First-principles data

Within SG4, Cu2ZnSnSe4 (I-42m) (+4.5% shear strain between [110] and [001]) is found to have a strain energy of 4.756 meV/atom and a tangential stress of 1.502 GPa.

tetragonal Pt1 Rh2 Sc3 (P4/mmm, #123) (-1% isotropic strain within the (001) plane) was studied in PBEsol+DMFT, where its largest long-lived d-shell local moment in the paramagnetic state equals 0.060 Bohr magnetons, its maximum instantaneous local moment of a d shell equals 1.178 Bohr magnetons and its m*/m_band equals 1.036.

ZnAl2HfN4 (Pm) was studied in HSE06@PBE, where its calculated minimum direct band gap equals 3.826 eV.

Within MACE-MPA-0 (machine-learned potential), ScZr8 (P6/mmm) is found to have a volume per atom of 23.2 Å³/atom.

monoclinic C6H4N2O4 (P2_1/c, #14) (under an applied pressure of 4.5 GPa) was studied in r2SCAN+D4 (remark: doubtful), where its hole eff. mass (directional harmonic avg.) equals 2.339 m_0.

rhombohedral Ag4 Ni3 Rh1 (R3m, #160) was studied in N12 (remark: doubtful: it includes the strain energy of another functional's geometry), where its formation energy per atom equals 0.22 eV atom⁻¹.

Within HSE06+BSE, CaSeO3 (P21/c) (+1.5% biaxial strain in the (010) plane) is found to have an exciton binding energy (lowest direct state) of 1.243 eV, an E_opt (first bright exciton) of 4.688 eV and a BSE refractive index at 589 nm of 1.955.

Within DFT-PBEsol, LaAlTa2O8 (P2) is found to have an average distance from the La site to its 6 nearest neighbors of 2.353 Å.

Within DFT (r2SCAN), tetragonal Ag3 Cu4 Rh1 (I4/mmm, #139) is found to have a calculated band gap of 0.00 eV.

Sc2MnCuC (P4/mmm) was studied in DFT (r2SCAN) (remark: not the ground state; doubtful), where its elastic stiffness constant C44 equals 60.62 GPa, its orbital moment m_orb of the most strongly magnetic element equals 0.011 Bohr magnetons, its polycrystalline Poisson's ratio ν (Hill average) equals 0.217, its polycrystalline longitudinal sound velocity equals 6.606 km s⁻¹, its transverse sound velocity v_t of the polycrystalline aggregate equals 3.971 km s⁻¹ and its θ_D from elastic constants equals 522.0 K.

triclinic C7H10O5 (P1, #1) was studied in r2SCAN+rVV10 (remark: doubtful), where its conduction-band effective mass equals 4.79 m_0.

monoclinic C3 Hf2 V2 (C2/m, #12) was studied in AM05 (remark: doubtful: it includes the strain energy of another functional's geometry), where its formation energy per atom equals -0.79 eV atom⁻¹.

Within vdW-DF-C09, monoclinic Cu1 In2 Na1 Se4 (C2, #5) is found to have an energy relative to the I-42m ordering of -4.965 meV/atom.

tetragonal Al3 Co3 Cu1 W1 (P4mm, #99) was studied in hybrid DFT (HSE06), where its net spin moment equals 0.69 μB per atom.

rhombohedral Dy1 In1 Se2 (R-3m, #166) was studied in optB88-vdW+U, where its density of states N(E) averaged over approximately E_F ± 0.2 eV equals 1.491 states/eV per atom, its mean Fermi speed equals 1.380 10⁵ m/s, its near-E_F spin polarization equals -75.93 % and its highest spin magnetic moment among all atomic sites equals 4.499 Bohr magnetons.

monoclinic Ag2 Li7 Mg5 Ni4 (Cm, #8) (+0.5% isotropic strain within the (001) plane) was studied in hybrid DFT (HSE06), where its calculated band gap equals 0.00 eV.